First-principles data

HISS predicts that a (10-11) slab of rhombohedral Au4Zn (R-3m, rhombohedral) (7.5 Å film) has a calculated band gap of 0.00 eV. HSE06 gives triclinic ordered PbS0.75Se0.25 (P-1, triclinic) a calculated widest gap near the Fermi level of 0.828 eV and a calculated gap between filled and empty levels of 0.828 eV. mTASK gives the (001) surface of SnGeO4 (Pmmm) (9.8 Å film) an ionization potential of 6.75 eV. LDA gives a (110) slab of monoclinic Ag8In2Sn (C2/m, monoclinic) (8.1 Å film) (remark: doubtful: it includes the strain energy of another functional's geometry) a surface energy of 1.09 J/m². PBEsol gives HfTiN (C2/m) a calculated band gap of 0.00 eV. PBEsol+DMFT predicts that diaboleite (H4Pb2CuO4Cl2) has a largest lasting moment of a d shell in the paramagnet of 0.887 μB and a largest instantaneous moment of a d shell of 0.949 μB. PBEsol+DMFT predicts that orthorhombic Mn6GeGa (Amm2, orthorhombic) has a largest lasting moment of a d shell in the paramagnet of 1.952 μB and a largest instantaneous moment of a d shell of 2.623 μB. r2SCAN gives Br substituting for B (Br_B) in tetragonal V3B2 (P4/mbm, tetragonal) (1 in 12) a substitution energy of 5.12 eV. BLYP gives a (11-20) slab of rhombohedral BaNiCu2 (R-3m, rhombohedral) (6.2 Å film) a work function of 2.00 eV. r2SCAN+rVV10 predicts that the neutral C vacancy (V_C) in hexagonal cobalt cyanamide (P6_3/mmc, hexagonal) (32-atom cell) has a density of states within about 0.4 eV of the Fermi level of 0.328 states/eV per atom. r2SCAN gives Cd substituting for Al (site 2 of 3) in Y2MnPt3Al4 (C222) (1 in 12) a lattice constant a of 5.853 Å, a lattice constant b of 5.847 Å, a lattice constant c of 10.86 Å, a mean distance from the doped site to its 4 nearest neighbours of 2.697 Å and a change in volume per atom of 1.106 %. r2SCAN gives a neutral Ag vacancy in Nb2MoRu4Ag (P4/mmm) (32-atom cell) (remark: doubtful: a label or description may not fit the structure that was computed) a mean outward shift of the defect site's first shell of neighbours of -0.071 Å. PBEsol gives the (11-20) surface of Ti4AlSnC2 (P-6m2) (7.7 Å film) a density of states within about 0.2 eV of the Fermi level of 0.674 states/eV per atom. r2SCAN+rVV10 predicts that a (11-20) slab of trigonal ordered Hg0.25Zn0.75S (P3m1, trigonal) (5.8 Å film) has a calculated band gap of 2.42 eV. r2SCAN predicts that Zn substituting for Pt (Zn_Pt) in MoPt2-type WPt2 (1 in 18) has a density of states within about 0.4 eV of the Fermi level of 0.487 states/eV per atom. PBEsol gives a neutral O interstitial in Pt3Pd3GeSi2 (P3) (27-atom cell) a density of states within about 0.4 eV of the Fermi level of 0.296 states/eV per atom.